DFT results

PBEsol on rescaled r2SCAN geometries predicts that a free-standing (111) nanofilm (thickness 1.23 nm) of cobalt disilicide (space group Fm-3m, No. 225) (12-atomic-layer slab, Si-terminated on both sides, unrelaxed spacing of 0.77 Å to the subsurface Co layer, ordered Cl adlayer of 8.2 atoms/nm² on the top surface) has a DOS at EF per conductor atom of 0.409 states/(eV atom).
PBEsol + non-self-consistent spin-orbit coupling on rescaled r2SCAN geometries gives a free-standing (100) nanofilm (thickness 2.98 nm) of tantalum metal (space group Im-3m, No. 229) (thickness of 18 atomic planes) a N(EF) of 1.09 states/(eV atom).
LDA on PBEsol geometries predicts that vacancies created by randomly removing Ni atoms in Al3Ni2 (space group P-3m1, No. 164) (15% of Ni sites, equivalent to 6.0 per 100 total lattice sites) has a N(EF) of 0.30 states/(eV atom).
r2SCAN on PBEsol geometries gives random substitution of ruthenium by chlorine in ruthenium aluminide (space group Pm-3m, No. 221) (24% of Ru sites, equivalent to 11.8 per 100 total lattice sites) (remark: the lattice partly rebuilt itself on relaxing) a N(EF) of 0.32 states/(eV atom).